Task: estimate the r2SCAN result for CrPd8 [I4/mmm] (↑↓↑↓ spin stacking of (001) planes).
Answer: calculated bandgap 0.00 eV

Task: estimate the MS-B86bl result for Zr6CBi [R-3].
Answer: calculated bandgap 0.00 eV